Simulation summary

[HSE06 on r²SCAN geometries] amorphous Ga-Zn oxide (Ga:Zn = 1:2), O atom (bonded to 1 Ga and 3 Zn at 1.84 to 2.19 Å), defect-free, quenched sample 5 (remark: such values missed their lab check; a learned potential made the glass): ¹⁷O quadrupolar coupling constant C_Q = -2.21 MHz
[RPBE//rev-vdW-DF2] SiFN(CH3)2 adsorbed on the TiSi2 (131) facet terminated by silicon and titanium (C54 structure, a axis shortest, c axis longest) (remark: the same calculation in rev-vdW-DF2 missed its lab check): formation energy relative to CH4(g), NH3(g), SiH4(g), HF(g) and H2(g) = 0.00 eV
[rev-vdW-DF2] surface reaction CHNH2* → CHNH* + H* over θ-CuAl2(101) (Al/Cu termination) (remark: not checked against measurements): energy of reaction with all species adsorbed separately = -0.18 eV
[HSE06] cubic diamond (C), Be(C)–Ge(C) pair, charge -1, spin 1/2, about C3v symmetry, nucleus: C with 4 C at 1.54 to 1.56 Å, 4.22 Å from the atom with the most spin, mean of 3 alike: ¹³C hyperfine A-tensor eigenvalue closest to zero = 6.83 MHz, ¹³C hyperfine tensor eigenvalue with the second-largest absolute value = 7.12 MHz, ¹³C hyperfine principal value Azz (largest in magnitude) = 8.80 MHz, core polarisation term of the ¹³C isotropic HFCC = -0.17 MHz
[DD-PBE0 on HSE06 geometries] wurtzite AlN, Be(Al)–V(N) pair, charge +1, spin 1/2, about Cs symmetry, nucleus: Al with 3 N at 1.84 to 1.85 Å, with the most spin, mean of 2 alike: ²⁷Al quadrupolar coupling constant = 21.5 MHz, Voronoi spin population of the atom = 0.244 electrons
[rev-vdW-DF2] surface reaction CHCHCHC* + O* ⟶ CCHCHC* + OH* on the Ir(100) slab (remark: this method missed its lab check): transition-state energy relative to the separately adsorbed reactants = 0.78 eV
[PBEsol on r²SCAN geometries] Nb4N3 (space group I4/mmm), Os(N) defect, most stable of the symmetry-inequivalent sites (remark: not checked against measurements): dissolution energy of Os with bulk Os and N2 as reference states = 8.47 eV
[rev-vdW-DF2] the reaction Ir(C2H4)2(Cp)* → Ir(C2H4)2* + (Cp)* on Si-terminated IrSi(011) (axes b < a < c) (remark: this method missed its lab check; the barrier may be far too high, as the path may not begin at the reactant's lowest pose; DFT didn't follow the whole path): barrier height from the adsorbed reactant to the transition state = 0.85 eV, transition-state level on the energy profile, with the gas-phase reactant as zero = -0.95 eV
[PBEsol on r²SCAN+rVV10 geometries] slab model of the orthorhombic Pca21 ZrO2 (001) surface (free-standing, 6 cation layers), c as the polar axis, 1×2 slab, 1 O²⁻ removed from the negative side and placed on the positive side in each 53 Å² cell (remark: not checked against measurements; it may have no barrier to the lower form; only metastable): specific surface energy (mean of both faces) = 1.74 J m⁻², total energy relative to the bulk m-phase (P21/c) = 536.0 meV per cation, E_vac at the face with positive polarisation charge referenced to E_vac at the face with negative polarisation charge = -0.51 eV
[r²SCAN+rVV10] wurtzite AlN with Ga on 8.33% of the cation sites and Gd on 8.33% of the cation sites, stress-free, one quasi-random Al40Ga4Gd4N48 cell, lowest unconstrained path found for polarization reversal in 48 formula units (remark: 4f levels left out): V/N_cation at the transition state = 22.50 Å3, lattice parameter ratio c/a of the transition-state structure = 1.619, calculated band gap Eg (at the transition state) = 3.52 eV
[RPBE//rev-vdW-DF2] NiCp(NO) adsorbed on Ni/Si-terminated NiSi(111) precovered with 2.6 Si per nm², 1.16 nm² cell (remark: the same calculation in rev-vdW-DF2 missed its lab check on clean surfaces; an adsorbed state may be short-lived): adsorbate binding energy (negative = attractive) = -0.28 eV, adsorption energy difference from the bare surface (positive if weaker) = 1.05 eV
[r2SCAN] amorphous In-Ga-Zn oxide (In:Ga:Zn = 2:3:1), O atom (bonded to 1 In and 2 Ga; to 1 In, 2 Ga and 1 Zn without the defect; 3.19 Å from the defect) at interstitial H (charge +1; as a hydroxyl; nearest metals Ga at 2.3 Å, In at 2.6 Å, In at 2.7 Å, In at 2.9 Å and In at 2.9 Å) (remark: such values missed their lab check; a learned potential made the glass): ¹⁷O quadrupolar coupling constant C_Q = 4.99 MHz, asymmetry parameter η of the electric field gradient tensor = 0.74
[HSE06] wurtzite GaN, Mg(Ga)–P(N) pair, charge 0, spin 1/2, about C3v symmetry, nucleus: Ga with 4 N at 1.94 to 1.95 Å, 4.6 Å from the atom with the most spin, mean of 6 alike (remark: the isotropic part lacks core polarization): gallium-69 contact hyperfine constant = -6.87 MHz, dipolar hyperfine coupling T(⁶⁹Ga) (A∥ = A_iso + 2T) = 0.83 MHz
[r²SCAN with HSE06 band edges] InAl3P4 (space group P-43m), Mo(Al) defect, ordered alloy (remark: less sure for a partly filled d or f shell; a charge may not be stable; the host's gap may be too narrow): (2+/+) thermodynamic transition level above the valence band edge = 0.10 eV, (2+/+) thermodynamic transition level below the conduction band edge = 2.30 eV
[r2SCAN] NbN (space group P-6m2), Ir(i) migration (remark: not checked against measurements): migration barrier within the (001) plane = 2.00 eV, upper limit on the migration energy for diffusion in all three dimensions = 2.99 eV, dissolution energy of Ir at the rate-limiting saddle point (reference: bulk iridium) = 13.22 eV
[rev-vdW-DF2] O-terminated TiN(111) (a full O layer at the next N sites) with H on 1/3 of the O atoms, band of the rock of CH3 bonded to Si (the 3rd highest in wavenumber of 3 such; one mode per cell) at the reacting site after the step O-H* + SiMe3(NMe2) → O-SiMe3* + HNMe2, cell area 0.9 nm² (remark: such values missed their lab check in r2SCAN+rVV10; an idealized termination; the product may have lower forms): harmonic normal-mode frequency = 677 1/cm